compound & space group & system & theory & calculated electronic band gap [eV] \\
\hline
ordered Ge0.5Si0.5O2 & P2_1/c, No. 14 & +2% axial strain along [001] at fixed cross-section & PBE & 2.42 \\